Computed values

Al4BN6Sc [P3m1]; GGA-PBE; volume: 10.5 A^3/atom
vacancy-ordered double perovskite Cs2PtCl6 [Fm-3m]; GGA-PBEsol; average electron effective mass: 0.83 m0